With rev-vdW-DF2//r2SCAN+rVV10, we obtain for the reaction OctPO3H2 → C8H18O3P* + H* (by O-H scission, opening one of the surface's Si-O bonds; OctPO3H2 = octylphosphonic acid) on methylated amorphous SiO$_{2}$ with 2.8 × 10¹⁴ Si-CH$_{3}$/cm² and 1.4 × 10¹⁴ OH/cm² (SiOCH model) (in-plane cell area 2.90 nm²) (remark: r2SCAN+rVV10 missed its lab check on barriers; one patch of a glass that a learned potential made; the slab may have a lower form) an E$_{TS}$ − E$_{IS}$, with the adsorbed state as initial state (IS) of 1.40 eV and a transition-state energy relative to the separated reactants of 0.02 eV. Calculations on the reaction Ru(C6H6)(chd)* → Ru(chd)* + C6H6* on Ru(10-15) (chd: 1,3-cyclohexadiene) with optB88-vdW//rev-vdW-DF2 (remark: this method puts whole depositions too far uphill) yield a reaction energy with each species adsorbed separately of -2.05 eV. Calculations on the (32$\bar{5}$1) twin–matrix interface in WC-type WC with r2SCAN meta-GGA (remark: not checked against measurements; a lower structure may exist) yield a reversible work of separation into plain, relaxed crystal faces of 4.33 J m-2. With ωB97M(2)//PBE0-D3(BJ), we obtain for the gas-phase reaction Bi(NMe2)3 → BiH(NMe2)2 + MeN=CH2 (remark: not checked against measurements) a ΔH$_{rxn}$ at 298 K of 101.2 kJ/mol. Calculations on CH$_{3}$CCHCCH* + O* → CH$_{2}$CCHCCH* + OH* on Mo(321) with harmonic transition-state theory on r2SCAN+rVV10//rev-vdW-DF2 (remark: the same calculation in rev-vdW-DF2 missed its lab check on barriers) yield a log10(k$_{f}$/s⁻¹) at 200 °C, per site at unit coverages of -4.0, a log10(k$_{f}$/s⁻¹) at 300 °C, per site at unit coverages of -1.1, a log10(k$_{f}$/s⁻¹) at 400 °C, per site at unit coverages of 0.9 and a lg(k$_{rev}$/s⁻¹) at 300 °C, site-normalised, unit coverages of 3.8. Calculations on Si–H bond rupture in aqueous medium with F⁻ as the etching species (SiGe represented by the cluster Si(GeH$_{3}$)(OH)$_{2}$–H) (associative pathway, 3 additional explicit waters, etchant concentration 1 mol/L) with ωB97M-V/C-PCM//B3LYP-D4 (remark: this method missed its lab check) yield a G$_{rel}$ of the reactant complex (RC) at 25 °C, with the infinitely separated reactants set to zero of 11.3 kJ/mol, a first transition-state free energy referenced to the reactants at infinite separation (silicon–fluorine bond formation, 25 °C) of 29.4 kJ/mol, a ΔG(INT1, adduct) at 25 °C relative to separated reactants of 14.8 kJ/mol, a Gibbs free energy of TS2 (Si–H bond cleavage) relative to the separated reactants at 25 °C of 58.5 kJ/mol, a free energy of intermediate 2, with the bond cleaved and a new group on the centre, relative to the isolated reactants at 25 °C of 48.2 kJ/mol and a G$_{rel}$ of the 3rd TS (H transfer, T = 25 °C, zero at separated reactants) of 57.4 kJ/mol. Calculations on a Cl atom (bonded to Si, and to In of the surface) of intact adsorbed Si2Cl6 on InGaZnO$_{4}$ (amorphous, bare surface) (areal coverage of 0.86 per square nanometer) with r2SCAN ΔSCF on r2SCAN+rVV10 geometries (remark: its lab check passed, but had no case like this; one small patch, and a learned potential made the glass; at best metastable, as a reacted form is lower) yield a Cl 2p3/2 core ionization energy (relative to the vacuum level of the surface with no adsorbate, calibrated using one experimental peak) of 205.83 eV. With PBE0-D3(BJ)/SMD//B3LYP-D4, we obtain for the aqueous cleavage of the Si-O bond of Si(OH)F2-OSiH3 (a cluster model of SiO2) by F⁻ (6 further explicit waters, etchant at 1 mol/L, associative path) (remark: this method missed its lab check) a Gibbs energy at 25 °C of the fifth transition state, in which the silicon–oxygen bond breaks, measured from the separate reactants of 30.0 kJ/mol and a ΔG(separated reactants → product complex) at 25 °C of -10.2 kJ/mol. Calculations on the ligand transfer F* + BCl3 → Cl* + BFCl2, which hands Cl to a top Zn atom (originally bonded to 5 F) on ZnF$_{2}$(110) (1.65 nm² slab cell) with HSE06-D3(BJ)//r2SCAN+rVV10 (remark: not checked against measurements) yield an energy of adsorption before the reaction step (negative if bound) of -1.25 eV and a ΔE (separated reactants → separated products) of -0.84 eV. Calculations on the wet chemical oxidation of the Si-Ge bond in SiGe (cluster model SiH$_{2}$(GeH$_{3}$)-GeH$_{3}$) by HO$_{2}$⁻ in water (microsolvated by 3 additional H2O, c(etchant) = 1 mol/L, oxidation in multiple steps) with r2SCAN-D4/SMD//B3LYP-D4 (remark: this method missed its lab check; the change with temperature is unreliable; ωB97M-V's barriers for Ge and SiGe are far above those from measured etch rates) yield a log10 of the Eyring rate constant per bond (s⁻¹) at 80 °C and 1 M etchant of 7.2. Calculations on Al(CH$_{3}$)F surface species on an Al$_{3}$Ta(110) slab with aluminum termination with optB88-vdW//rev-vdW-DF2 (remark: the same calculation in rev-vdW-DF2 missed its lab check) yield a formation energy (reference phases: Al(s), CH$_{4}$(g), HF(g), H$_{2}$(g)) of -1.90 eV. Calculations on the reaction SiHCl3(g) → SiCl3* + H* (dissociative adsorption) at two neighbouring atoms of a step's edge (bare Si and bare Si) on stepped silicon (001)-(2×1) surface, nonrebonded SB edge structure, all other surface sites capped by H (in-plane supercell area 4.73 nm²) with RPBE//r2SCAN+rVV10 (remark: not checked against measurements) yield an energy of adsorption before reaction, with negative values for bound states of 0.28 eV and a reaction energy from separated reactants to product of -1.15 eV. With transition-state theory on optB88-vdW//r2SCAN+rVV10, we obtain for the reaction [C2H4O]H* + MoO2Cl2 → [C2H4O]MoO2Cl* + HCl at a full inhibitor layer of ethanol (bound by EtOH → C2H5O* + ½ H2; 4.2 per nm²), less one molecule per cell, on clean Pt(111) surface (1.67 nm² periodic slab, gas held at 10 Pa) (remark: not checked against measurements; a higher saddle may lie on the way; a lower path may exist; an unconfirmed saddle; with estimated vibrations) a log10 of the net turnover frequency in s⁻¹ at 250 °C, neglecting competing reactions of -1.0, a log10 of the net turnover frequency in s⁻¹ at 400 °C, neglecting competing reactions of -0.8 and a log10 of the net turnover frequency in s⁻¹ at 550 °C, neglecting competing reactions of -0.6. With rev-vdW-DF2, we obtain for *CHCNH$_{2}$ → *CCNH$_{2}$ + *H over Co(0001) (remark: this method missed its lab check) a barrier height from the adsorbed reactant to the transition state of 0.89 eV and an energy of the activated complex relative to the reactant in the gas phase of -2.24 eV. With rev-vdW-DF2, we obtain for the reaction Al(acac)(CH3)2* → Al(acac)(CH3)* + CH3* on Al-terminated RuAl(100) (acac: acetylacetonate) (remark: this method missed its lab check; no saddle, as the path falls straight to the products) an activation energy along the proposed path, from the adsorbed reactant of 0.42 eV and a maximum energy along the proposed reaction path, relative to the gas-phase reactant of -2.23 eV. With RPBE//r2SCAN+rVV10, we obtain for the etch step ClF3(g) → Cl (on 3 Ti) + 3 F (each on 3 Ti) (ClF3 breaking its Cl-F bond) on clean Ti(0001) surface (1.19 nm² slab cell) (remark: not checked against measurements; its electronic state is in doubt; r2SCAN+rVV10's magnetism here may be an artefact) a reaction energy relative to the separated reactants of -16.04 eV.